CaFe2SnO6 (No. 146); r2SCAN+U; electrons per atom (filled shells, Fe 3d): 5.7; band centre from the valence band top (filled shells, Fe 3d): -5.43 eV; electrons per atom (filled shells, Sn 5s): 0.6; band centre from the valence band top (filled shells, Sn 5s): -6.32 eV; electrons per atom (filled shells, Sn 5p): 0.9; band centre from the valence band top (filled shells, Sn 5p): -3.88 eV
Sr2YUS6 (No. 14); r2SCAN+rVV10; electrons per atom (filled shells, Y 4d): 1.8; electrons per atom (filled shells, U 6d): 2.7; electrons per atom (filled shells, U 5f): 2.8; band centre from the valence band top (filled shells, U 5f): -0.91 eV; electrons per atom (filled shells, S 3p): 4.8; band centre from the valence band top (filled shells, S 3p): -1.90 eV
Ba3CuPtO6 (C2/c); r2SCAN+U; electrons per atom (filled shells, O 2p): 5.2; band centre from the valence band top (filled shells, O 2p): -2.68 eV
HfTi5In6 (No. 71); r2SCAN meta-GGA; electrons per atom (filled shells, Hf 5d): 3.2; band centre from the Fermi level (filled shells, Hf 5d): -1.97 eV; electrons per atom (filled shells, Ti 3d): 2.9; band centre from the Fermi level (filled shells, Ti 3d): -1.47 eV; electrons per atom (filled shells, In 5s): 1.1; band centre from the Fermi level (filled shells, In 5s): -6.42 eV
RbAgMgSe2 (Cmme); r2SCAN+rVV10; electrons per atom (filled shells, Rb 4p): 6.0; band centre from the valence band top (filled shells, Rb 4p): -10.92 eV; electrons per atom (filled shells, Ag 4d): 9.8; band centre from the valence band top (filled shells, Ag 4d): -3.53 eV; electrons per atom (filled shells, Se 4p): 5.2; band centre from the valence band top (filled shells, Se 4p): -1.88 eV
SbTeSe3 (No. 11); r2SCAN+rVV10; electrons per atom (filled shells, Sb 5s): 1.9; band centre from the Fermi level (filled shells, Sb 5s): -8.91 eV; electrons per atom (filled shells, Sb 5p): 2.5; electrons per atom (filled shells, Te 5s): 1.9; band centre from the Fermi level (filled shells, Te 5s): -12.00 eV; electrons per atom (filled shells, Te 5p): 3.5
K3Pb2NpTe6 (No. 12); r2SCAN+rVV10; electrons per atom (filled shells, Np 5f): 4.0; band centre from the Fermi level (filled shells, Np 5f): -0.86 eV; electrons per atom (filled shells, Te 5s): 1.8; band centre from the Fermi level (filled shells, Te 5s): -10.03 eV; electrons per atom (filled shells, Te 5p): 4.6; band centre from the Fermi level (filled shells, Te 5p): -1.40 eV
Ba2SrCaPt (P4/mmm); r2SCAN meta-GGA; electrons per atom (filled shells, Ba 5p): 6.0; band centre from the Fermi level (filled shells, Ba 5p): -14.08 eV; electrons per atom (filled shells, Pt 5d): 9.5; band centre from the Fermi level (filled shells, Pt 5d): -2.91 eV
Ir2ZnB (P63/mmc); r2SCAN meta-GGA; electrons per atom (filled shells, Ir 5d): 8.0; band centre from the Fermi level (filled shells, Ir 5d): -3.79 eV; electrons per atom (filled shells, Zn 3d): 10; band centre from the Fermi level (filled shells, Zn 3d): -7.46 eV; electrons per atom (filled shells, B 2p): 2.4; band centre from the Fermi level (filled shells, B 2p): -5.47 eV
ZrAgSn (No. 186); r2SCAN meta-GGA; electrons per atom (filled shells, Sn 5p): 3.2; band centre from the Fermi level (filled shells, Sn 5p): -3.33 eV
HfTiCu4 (No. 65); r2SCAN meta-GGA; electrons per atom (filled shells, Hf 5d): 3.4; band centre from the Fermi level (filled shells, Hf 5d): -2.90 eV; electrons per atom (filled shells, Ti 3d): 3.0; band centre from the Fermi level (filled shells, Ti 3d): -2.07 eV; electrons per atom (filled shells, Cu 3d): 9.7; band centre from the Fermi level (filled shells, Cu 3d): -3.81 eV
CoRh5 (No. 10); r2SCAN meta-GGA; electrons per atom (filled shells, Co 3d): 7.6; band centre from the Fermi level (filled shells, Co 3d): -2.89 eV; electrons per atom (filled shells, Rh 4d): 8.2; band centre from the Fermi level (filled shells, Rh 4d): -3.08 eV